Crystal	Space group	System	Functional	Remark	Result
shorted metal-ferroelectric-metal structure of Pca2_1 ZrO₂(111) with Ru(0001) as top and bottom electrodes	-	6 cation planes thick, hcp Ru strained to fit the film, abrupt single-domain model, polarization counted from cubic fluorite, with 1/2 N added for each outermost cation at its top interface, at the top electrode	LDA on r²SCAN+rVV10 geometries	the same calculation in r2SCAN+rVV10 missed its lab check; includes any change in the interface's bonding	ΔφBn on switching P from pointing toward the electrode to pointing away from it -0.12 eV
initially unpassivated ZrN(100) with hydrogen adsorbed to an areal density of 9.5 atoms/nm²	-	0.84 nm² cell	r²SCAN+rVV10	from a provisional projection	⟨ICOHP⟩ of intact Zr–N back bonds, before modification, surface Zr sites taking up 2 added H -3.69 eV; bond-averaged ICOHP for intact back bonds from surface Zr with 2 added H to neighboring N, after modification -3.25 eV
gaseous BCl2(Me-amd)	-	name: dichloro(N,N'-dimethylacetamidinato)borane	binary-encounter-Bethe (BEB) theory on G0W0 levels//ωB97X-D3(BJ)	not checked against measurements	total cross section for ionization by electron impact at 70 eV 24.0 Å²; total cross section for ionization by electron impact at 100 eV 23.3 Å²; total cross section for ionization by electron impact at 200 eV 18.3 Å²; total cross section for ionization by electron impact at 500 eV 10.6 Å²; total cross section for ionization by electron impact at 1000 eV 6.42 Å²
free-standing (100) slab of antipolar orthorhombic (Pbca) Hf₀.₅Zr₀.₅O₂ with 6 cation layers	-	indexed on a 10.0 × 5.2 × 5.1 Å cell, Hf and Zr in alternate planes, with 4 H2O taken up on each face per 27 Å² cell	PBEsol on r²SCAN+rVV10 geometries	the same calculation in r2SCAN+rVV10 missed its lab check; the bare film is only metastable	reaction energy per H₂O taken up by the bare film (negative if exothermic) -1.194 eV
bixbyite dysprosium(III) oxide	-	platinum-on-dysprosium substitution, 24d Wyckoff site, 6 O neighbors at an average of 2.28 Å, most favourable growth conditions, Δμ_Pt = 0 eV and Δμ_Dy = -7.46 eV relative to the elemental phases	r²SCAN with HSE06 band edges	the guest's 4f shell is frozen; not checked against measurements	charge-state +3 formation energy (EF at the VB maximum) -1.85 eV; charge-state +2 formation energy (EF at the VB maximum) -1.42 eV; charge-state +1 formation energy (EF at the VB maximum) -0.21 eV; charge-state 0 formation energy (EF at the VB maximum) 2.38 eV; charge-state -1 formation energy (EF at the VB maximum) 5.00 eV; charge-state -2 formation energy (EF at the VB maximum) 8.92 eV
ZnO	-	Ag–vacancy complex (Ag(Zn)–Va(Zn)), in its lowest form at each charge	HSE06	not checked against measurements	(-/2-) thermodynamic transition level above the valence band edge 1.21 eV; pressure derivative of the (-1/-2) level position above the valence-band maximum 25 meV/GPa; d[EC − ε(-1/-2)]/dP -8 meV/GPa
interstitial Co atom in hydrogenated amorphous carbon (a-C:H) containing 36 at.% H	-	charge +1, mean over cells' lowest sites	r2SCAN	the glass is a bond-switching model	net atomic charge of Co from Bader analysis 0.81 e; total spin moment M_tot 2 μ_B
α-cristobalite SiO2(101) with 4.9 single silanols per nm²	-	reaction Zr-O-H* + LaCp3 → Zr-O-La(C5H5)2* + CpH (next cycle's ligand exchange; following O-H* + ZrCl4 → O-ZrCl3* + HCl and then O-ZrCl3* + H2O → O-ZrCl2(OH)* + HCl and then O-ZrCl2(OH)* + H2O → O-ZrCl(OH)2* + HCl and then O-ZrCl(OH)2* + H2O → O-Zr(OH)3* + HCl; the grafted Zr is bonded to one O and one OH of the surface), 1.63 nm² cell	RPBE//r²SCAN+rVV10	r2SCAN+rVV10 missed its lab check on barriers	E(TS) − E(adsorbed reactants) 0.52 eV; ETS relative to the separated reactants 0.73 eV; Ea,rev (from adsorbed products) 0.70 eV; effective activation barrier E_eff (maximum height of any state above any preceding state, desorption included) 0.73 eV
HCOOH* → HCOO* + H* on Ir(111) at an hfac precoverage of 1.9 nm⁻²	-	1.61 nm² cell, hfac: hexafluoroacetylacetonate	RPBE//rev-vdW-DF2	the clean surface's cell may differ in width	difference in gas-referenced transition-state energy between the covered and clean surfaces (covered − clean) 0.29 eV
precursor complex in the gas-phase ligand metathesis of Si(CH₃)₃(OCH₃) with Al(CH₃)₃ giving Si(CH₃)₄ and Al(CH₃O)(CH₃)₂	-	singlet	ωB97X-D3(BJ)	-	ΔS(298 K, 1 bar) relative to separated reactants -193.5 J/(mol K); sum of Hirshfeld charges on the atoms of the first reactant 0.30 e
adsorbate-free Rh(111) surface	-	ordered monolayer of the alcohol C18H38O (R-OH → RO* + ½ H2, R = octadecyl), 4.6 molecules per nm², 2 per cell	rev-vdW-DF2	this kind of calculation missed its lab check; such changes were mostly too negative	ΔΦ -1.47 eV
Pt substituted at the Ti position in non-crystalline TiSi	-	mean over sites	PBEsol on r²SCAN geometries	not checked against measurements; a learned potential made the glass	ΔE_sub, reference: bulk Pt, bulk Ti 0.17 eV
SiHCl₃* → SiHCl₂* + Cl*, Co/Si-terminated CoSi(100), 0.6 iPr-dad nm⁻² precoverage	-	1.56 nm² cell, iPr-dad: 1,4-diisopropyl-1,4-diazabutadiene	r²SCAN+rVV10//rev-vdW-DF2	the same calculation in rev-vdW-DF2 missed its lab check on clean surfaces' barriers; the energy of spin polarization is rev-vdW-DF2's; the slab's lower magnetic state isn't used	intrinsic activation energy of the surface step, from the adsorbed reactant 0.51 eV; reverse reaction barrier with respect to separately adsorbed products 0.96 eV; apparent activation energy relative to the gas-phase reactant -1.52 eV
TiB₂	P6/mmm	F diffusing interstitially, in the fastest direction, within the (001) plane, under 1 bar each of HF and H2, as if the solution stayed dilute and no compound formed	PBEsol + harmonic transition-state theory on rescaled r²SCAN geometries and vibrations	not checked against measurements	log₁₀ of the permeability Φ (atoms m⁻¹ s⁻¹) at 100 °C -88.1; log₁₀ of the permeability Φ (atoms m⁻¹ s⁻¹) at 400 °C -41.0; log₁₀ of the permeability Φ (atoms m⁻¹ s⁻¹) at 800 °C -19.0
Ru(0001) with 4.0 I/nm² on the terrace	-	etch step *RuI + *I → RuI2(g) (the Ru is an adatom, and takes I from the terrace), 1.01 nm² cell	transition-state theory on rev-vdW-DF2//r²SCAN+rVV10	not checked against measurements; its electronic state is in doubt; the products lie above the transition state	decimal logarithm of the rate constant for surmounting the barrier (s⁻¹) at T = 25 °C 8.3; decimal logarithm of the rate constant for surmounting the barrier (s⁻¹) at T = 250 °C 10.1; decimal logarithm of the rate constant for surmounting the barrier (s⁻¹) at T = 600 °C 11.0
hydrogen-terminated germanium (110) with one Ge-H bond per top-layer atom	-	etch step (*Ge)(*GeH)2GeH + F2(g) → (*Ge)(*GeH)2GeF + HF(g) (F2 replacing H), 1.36 nm² cell	HSE06-D3(BJ)//r²SCAN+rVV10	not checked against measurements	energy of reaction for infinitely separated reactants and products -6.06 eV
gas-phase reaction Ga(SiH3)Cl2 → GaCl2 + SiH3	-	-	a collision-limit estimate on ωB97M(2)//PBE0-D3(BJ)	not checked against measurements	upper limit of log10 k∞ (k∞ in s⁻¹) at 200 °C -14.1; upper limit of log10 k∞ (k∞ in s⁻¹) at 300 °C -8.5; upper limit of log10 k∞ (k∞ in s⁻¹) at 400 °C -4.5
Si2N2O on Si(001)	-	Si atom (bonded to 4 N at 1.70 to 1.84 Å; 1.9 Å from the defect's centre; 3.6 Å into the amorphous Si2N2O from the other interface) at an N vacancy (charge +1; 4.6 Å into the amorphous Si2N2O from the interface) in a stack	HSE06 ΔSCF	atoms' shifts narrowly missed their lab check; one small model of the interface; the frozen core made Si's shifts 12% too large in test molecules; includes this model's interface dipole	Si 2p core-level binding-energy shift ΔEB from the average peak position inside the pristine silicon 3.37 eV
wurtzite AlN	P63mc	S on N's site next to Zr on Al's site, charge +1, spin 1/2, about Cs symmetry, nucleus: Al with 4 N at 1.86 to 1.96 Å, 2.84 Å from the atom with the most spin	PBEsol on HSE06 geometries	the isotropic part lacks core polarization	a_iso(²⁷Al) 25.1 MHz; ²⁷Al anisotropic hyperfine constant b (A∥ = a + 2b) 0.34 MHz
Mo at the coincidence interface of Cu(111) with Ta-terminated WC-type TaN(0001)	-	most stable site, one solute atom per 0.66 nm², matched at 4:3 surface cells, rotated by 30°, TaN strained by -0.6% and -0.6%	r2SCAN	an idealized interface, with no sites tried inside the TaN	distance between the molybdenum solute and its closest copper neighbor 2.46 Å; distance between the molybdenum solute and its closest tantalum neighbor 2.52 Å; q_Bader of the Mo solute 0.20 e; Hirshfeld-partitioned magnetic moment of solute Mo 0.00 μ_B; Voronoi cell volume of the Mo solute 13.4 Å^3
GaAs	-	Ga–N complex (Ga(As)–N(As)), charge -2, atom: N with 4 Ga at 2.03 to 2.12 Å, part of the defect	HSE06 ΔSCF on r²SCAN geometries	such values missed their lab check; one k-point can split like atoms by about 0.3 eV	ΔEB(N 1s) relative to N_As (q = 0) -0.61 eV
rock-salt ZnO supercell with 4 of its 16 Zn atoms replaced by Be	-	one quasi-random cell, stress-free, space group P1, pseudocubic axes a ≤ b ≤ c	PBEsol on r²SCAN+rVV10 geometries	not checked against measurements; the rock-salt cell is probably only metastable; the rock-salt cell is far from its ideal form; functionals give different forms of the rock-salt cell	mean O Born charge Z* parallel to a -2.16 e; average Born dynamical charge of O along b -2.14 e; site-averaged BEC of O along c -2.14 e
monoclinic HfO2	P21/c	Lu on Hf's site next to Ti on Hf's site, charge 0, spin 1/2, about C1 symmetry, nucleus: O with 3 Hf at 2.04 to 2.18 Å, 2.74 Å from the atom with the most spin	HSE06	-	spin-up minus spin-down p occupation in the atom's PAW sphere 0.039 electrons
individual Re atom on the (0001) surface of Ti	-	-	PBEsol	the same calculation in r2SCAN+rVV10 missed its lab check on barriers; the program warned about an electronic state	adatom migration barrier for hopping in the most favourable direction 0.284 eV